Task: estimate the ωB97M-V/SMD//B3LYP-D4 with 12 explicit outer waters result for aqueous [AsO2(C6H4O2)]³⁻ (trigonal pyramidal, singlet, ligand bound by 1 phenolic O; ligand, in any protonation state: catecholate).
Answer: combined IAO charge of all outer-sphere H2O molecules -1.06 e

Q: What does ωB97M-V/SMD//B3LYP-D4 with 12 explicit outer waters give for [Mo(C$_2$H$_4$NO$_2$)(H$_2$O)$_4$]²⁺ in aqueous solution (octahedral, quartet, ligand bound by 1 amine N and 1 carboxyl O; ligand, in any protonation state: glycinate)?
A: The combined IAO charge of all outer-sphere H2O molecules is 0.56 e.

Task: estimate the ωB97M-V/SMD//B3LYP-D4 with 12 explicit outer waters result for [Ag(C$_3$H$_2$O$_4$)$_2$]³⁻(aq) (linear, singlet, ligand bound by 2 carboxyl O; ligand, in any protonation state: malonate).
Answer: combined IAO charge of all outer-sphere H2O molecules -0.89 e

Task: estimate the ωB97M-V/SMD//B3LYP-D4 with 12 explicit outer waters result for [Cr(H$_3$SiO$_4$)(OH)(H$_2$O)$_4$]⁺ dissolved in water (octahedral, quartet, ligand bound by 1 O, protonated at O ×3; ligand, in any protonation state: silicate).
Answer: combined IAO charge of all outer-sphere H2O molecules 0.48 e